Within PBE0-D3(BJ)/SMD//B3LYP-D4, the aqueous cleavage of the Si-O bond of SiF3-OSiH3 (a cluster model of SiO2) by H2O2 (keeping its O-O bond) (3 further explicit waters, etchant at 1 mol/L, associative path) (remark: this method missed its lab check) is found to have a Gibbs free energy of activation ΔG‡ at 25 °C for the greatest climb from the reactants or any previously reached minimum of 64.2 kJ/mol and a log10(k_Eyring/s⁻¹) per bond at 25 °C with 1 mol/L etchant of 1.6.

Within r2SCAN-D4//ωB97X-D3(BJ), the gas-phase dissociative electron attachment e⁻ + VHEt3 → VHEt2 + C2H5⁻ (remark: not checked against measurements) is found to have a thermodynamic threshold (T = 0 K) of 2.24 eV.

Within harmonic transition-state theory on RPBE//rev-vdW-DF2, the reaction Ir(C2H4)2(acac)* → Ir(C2H4)2* + acac* on Ir(111) precovered with 2.5 acac per nm² (1.61 nm² cell, acac: acetylacetonate) (remark: the barrier may be far too high, as the path may not begin at the reactant's lowest pose; may be too fast, as any rise to the separated fragments isn't counted) is found to have a decadic logarithm of the reactive sticking coefficient at 300 °C in the absence of blocking by the layer of -50.2.

Within ωB97M-V/SMD//B3LYP-D4, the aqueous cleavage of the Al-N bond of AlF2(H2O)-NHAl(OH)2(H2O) (a cluster model of AlN) by H3PO4 (3 further explicit waters, etchant at 1 mol/L, a path on which the metal first binds the new group) (remark: this method missed its lab check; the change with temperature is unreliable; rough, as its top isn't a saddle; the metal has fewer neighbors than in many solids, so may react far more easily than its film; the metal may hold too few waters; ωB97M-V's barriers on metals are below measured ones; forms with a further bridge, which can be much lower, were left out) is found to have a Gibbs free energy of activation ΔG‡ at 80 °C for the greatest climb from the reactants or any previously reached minimum of 54.6 kJ/mol, a log10(k_Eyring/s⁻¹) per bond at 80 °C with 1 mol/L etchant of 4.8, a Gibbs free energy of activation ΔG‡ at 160 °C for the greatest climb from the reactants or any previously reached minimum of 53.0 kJ/mol and a log10(k_Eyring/s⁻¹) per bond at 160 °C with 1 mol/L etchant of 6.6.